Compound & Symmetry & System & Theory & Remark & Calculated minimum direct energy gap [eV] \\
\hline
LiLaTe2 & R-3m & - & r2SCAN & - & 2.349 \\
HfSeTe & P6$_{3}$mc & - & HSE06+D3(BJ) & doubtful: the gap is so narrow that the bands may be crossed or inverted & 1.212 \\
ZrSiO4 & I41/amd & +3% biaxial strain in the (110) plane & LC-ωPBE & - & 12.41 \\
RaMgPH & P3m1 & on the lattice of RaMgAsH & HSE06 & - & 2.932 \\